Simulation summary

crystal	symmetry	system	method	remark	result	experimental value
orthorhombic CS₂Sc₄Se	Cmme, orthorhombic	-	r2SCAN+D3(BJ)-ATM	-	cell volume per atom 17.1 Å³/atom	-
cubic HOY	F-43m, cubic	-	vdW-DF3-opt1	-	cell volume per atom 12.1 Å³/atom	-
triclinic O₄Rb₄Si	P-1, triclinic	-	DFT (r2SCAN)	-	unit-cell parameter a 6.734 Å; b-axis lattice constant 6.842 Å; cell length c 9.290 Å; density 3.985 g/cm3; average nearest-neighbour interatomic distance 2.137 Å; shortest bond length from Rb to its first coordination sphere 2.700 Å	-
R-phase BiFeO₃	-	+5.4% shear strain between [1-100] and [11-20]	PBEsol+U	-	net spin moment 0.00 μ_B/atom	BiFeO3 (perovskite): saturation moment per atom = 0.01 μB (in a saturating field, 5 K, weak ferromagnetism of canted antiferromagnet, epitaxial film, SQUID magnetometry)
Ca4Al4P4CN3	I4mm	-	hybrid DFT (HSE06)	doubtful: it includes the strain energy of another functional's geometry	E_form -0.41 eV/atom	-
orthorhombic FeLiN	Pmn2₁, orthorhombic	-	RPA@r2SCAN	doubtful: it includes the strain energy of another functional's geometry	E_form -0.26 eV/atom	-
orthorhombic BeMg₂SeTe₂	Imm2, orthorhombic	+2.4% biaxial strain in the (010) plane, other dimensions held	DFT (PBEsol)	-	calculated minimum direct band gap 1.754 eV	-
tetragonal GaHf₂O₆Rb	P4/mmm, tetragonal	+3% biaxial strain in the (110) plane	DFT (r2SCAN)	-	effective mass of electrons 0.47 m_0	-
trigonal Al₃Ga₃In₂Sb₈	P3m1, trigonal	-	GW (G₀W₀@HSE06)	-	calculated minimum direct band gap 0.923 eV	-
tetragonal CdP₂Sn	P-4m2, tetragonal	-	DFT (r2SCAN)	-	threshold energy for strong absorption (10 per micrometer) 1.536 eV; reflectance at 589 nm 31.33 %; refractive index n (λ = 589 nm) 3.339; k (589 nm) 0.789; refractive index n (λ = 193 nm) 1.464; k (193 nm) 2.459	CdP2Sn (chalcopyrite, I-42d): refractive index = 3.1 (at 1600 nm)
tetragonal Mn₂Ni₂PdPt	P4/mmm, tetragonal	-	MGGAC	-	calculated bandgap 0.00 eV	-
monoclinic AlNi₆Tl₃Y₂	C2/m, monoclinic	-	DFT (r2SCAN)	-	unit-cell parameter a 10.19 Å; b-axis lattice constant 8.362 Å; cell length c 5.635 Å; density 9.497 g/cm3; average nearest-neighbour interatomic distance 2.541 Å; interaxial angle β in the conventional cell 121.6 degrees	-
hexagonal Au₂Ge₃	P6₃/mmc, hexagonal	-	HSEsol	-	near-Fermi-level density of states (DOS, window half-width ≈ 0.2 eV) 0.348 states/eV per atom	-
orthorhombic AsW	Pnma, orthorhombic	-	vdW-DF-cx	-	cell volume per atom 16.6 Å³/atom	-
tetragonal Au₃Ba₂O₆Y	P4/mmm, tetragonal	on the lattice of YBa2Cu3O6	hybrid DFT (HSE06)	doubtful	near-Fermi-level density of states (DOS, window half-width ≈ 0.4 eV) 0.118 states/eV per atom	-
Cs3RhF6	C2/m	-1% uniaxial strain along [010]	hybrid DFT (HSE06)	-	calculated minimum direct band gap 4.695 eV	-
rhombohedral Co₂GaLa₂	R-3m, rhombohedral	-	DFT (LDA)	-	near-Fermi-level density of states (DOS, window half-width ≈ 0.2 eV) 1.275 states/eV per atom	-
L12 TiCo3	Pm-3m	-0.75% uniaxial strain along [111]	PET-OMat-S (machine-learned potential)	-	strain energy E_s 0.631 meV atom⁻¹; uniaxial normal stress (compression negative) -2.383 GPa	-
HgMgSe2	R3m	-	DFT (PBEsol)	-	cell volume per atom 27.5 Å³/atom	-
D024 Pt₃Ti	-	-1% biaxial strain in the (0001) plane	PET-OMAD-S (machine-learned potential)	-	strain energy E_s 4.357 meV atom⁻¹; average in-plane normal stress (+ tensile, − compressive) -4.780 GPa	-
monoclinic As₅Ga₄In	Cm, monoclinic	-	revPBE0	-	calculated minimum direct band gap 1.603 eV	Ga0.8In0.2As (alloy, F-43m): band gap = 1.13 eV (film, 300 K, direct, epitaxial single crystal on (100) GaAs, n = 1e17 to 1e18 cm-3, electroreflectance)
tetragonal AlV₂	I4/mmm, tetragonal	-	PET-OMat-S (machine-learned potential)	-	B_0 149 GPa	-
orthorhombic Ag₂RaS₄Si	I222, orthorhombic	+3.6% shear strain between [010] and [001]	PET-MAD-S 1.6+D3(BJ) (machine-learned potential)	doubtful	strain energy E_s 1.189 meV atom⁻¹; shear stress 0.551 GPa	-
orthorhombic CS₂	Pnma, orthorhombic	at 2 GPa	MACE-MPA-0+D3(BJ) (machine-learned potential)	doubtful: it relaxed to a cell whose proportions differ from the given one's by over 8%	lowest zone-center optical phonon frequency (negative if imaginary) 45.12 cm⁻¹	-
CoNi12Cu3	P4/mmm	-	DFT (PBEsol)	without LO-TO splitting	top zone-centre optical mode 297 cm⁻¹	-
orthorhombic Ba₄O₈RuTi	Cmmm, orthorhombic	-	DFT (r2SCAN)	-	E_form -2.84 eV/atom	-
tetragonal Al₅IrNiRu₃	P4mm, tetragonal	-	DFT (r2SCAN)	-	B_0 216 GPa	-
stannite Cu₂GeS₄Zn	I-42m, tetragonal	+3% uniaxial strain along [001], other dimensions held	hybrid DFT (HSE06)	-	average nearest-neighbour interatomic distance 2.288 Å; shortest bond length from Cu to its first coordination sphere 2.337 Å; distance from Cu to its farthest first-shell neighbor 2.337 Å	-
LaPd4Ag	F-43m	-	OFR2	-	calculated bandgap 0.00 eV	-
orthorhombic H₅InMg	Immm, orthorhombic	-	hybrid DFT (HSE06)	-	threshold energy for strong absorption (10 per micrometer) 4.255 eV; reflectance at 589 nm 11.87 %; refractive index n (λ = 589 nm) 2.051; k (589 nm) 0.000; refractive index n (λ = 193 nm) 2.298; k (193 nm) 1.329	-
cubic CrRh₃	Pm-3m, cubic	-2% biaxial strain in the (001) plane	PBEsol+SOC	-	net spin moment 0.28 μ_B/atom	-
SrCaFeN2	C2/m	-	DFT (PBEsol)	-	cell volume per atom 17.0 Å³/atom	-